{"compound": "LaRhAuSi2", "space_group": "I-4m2", "method": "r2SCAN", "electrons per atom (filled shells, Au 5d)": 9.5, "band centre from the Fermi level (filled shells, Au 5d) [eV]": -5.78, "electrons per atom (filled shells, Si 3p)": 2.9, "band centre from the Fermi level (filled shells, Si 3p) [eV]": -3.70}
{"compound": "ZrNi5", "space_group": "P6/mmm", "method": "r2SCAN", "electrons per atom (filled shells, Zr 4d)": 3.1, "band centre from the Fermi level (filled shells, Zr 4d) [eV]": -2.88, "electrons per atom (filled shells, Ni 3d)": 8.8, "band centre from the Fermi level (filled shells, Ni 3d) [eV]": -2.21}
{"compound": "Tl4CeTe4", "space_group": "C2/m", "method": "r2SCAN+rVV10", "electrons per atom (filled shells, Te 5s)": 1.7, "band centre from the valence band top (filled shells, Te 5s) [eV]": -10.36, "electrons per atom (filled shells, Te 5p)": 4.3, "band centre from the valence band top (filled shells, Te 5p) [eV]": -1.69}
{"compound": "Ir2ZnB2", "space_group": "I4/mmm", "method": "r2SCAN", "electrons per atom (filled shells, Ir 5d)": 8.0, "band centre from the Fermi level (filled shells, Ir 5d) [eV]": -4.37, "electrons per atom (filled shells, Zn 3d)": 10, "band centre from the Fermi level (filled shells, Zn 3d) [eV]": -7.87, "electrons per atom (filled shells, B 2p)": 2.4, "band centre from the Fermi level (filled shells, B 2p) [eV]": -6.19}
{"compound": "KNa2In3I6", "space_group": "C2/m", "method": "r2SCAN+rVV10", "electrons per atom (filled shells, K 3p)": 6.0, "band centre from the valence band top (filled shells, K 3p) [eV]": -13.64, "electrons per atom (filled shells, In 5s)": 2.0, "band centre from the valence band top (filled shells, In 5s) [eV]": -2.91, "electrons per atom (filled shells, In 5p)": 1.0, "electrons per atom (filled shells, I 5p)": 5.5}
{"compound": "Mg2Ir5Si3", "space_group": "Cmc2_1", "method": "r2SCAN", "electrons per atom (filled shells, Ir 5d)": 8.2, "band centre from the Fermi level (filled shells, Ir 5d) [eV]": -3.48, "electrons per atom (filled shells, Si 3p)": 3.0, "band centre from the Fermi level (filled shells, Si 3p) [eV]": -5.11}
{"compound": "Ag3RhF6", "space_group": "P2_1/c", "method": "r2SCAN", "electrons per atom (filled shells, Ag 4d)": 9.9, "band centre from the valence band top (filled shells, Ag 4d) [eV]": -1.42, "electrons per atom (filled shells, Rh 4d)": 7.1, "band centre from the valence band top (filled shells, Rh 4d) [eV]": -1.94, "electrons per atom (filled shells, F 2p)": 5.6, "band centre from the valence band top (filled shells, F 2p) [eV]": -4.74}
{"compound": "Rb2RhBr2Cl4", "space_group": "I4/mmm", "method": "r2SCAN+rVV10", "electrons per atom (filled shells, Cl 3p)": 5.5, "band centre from the Fermi level (filled shells, Cl 3p) [eV]": -2.03}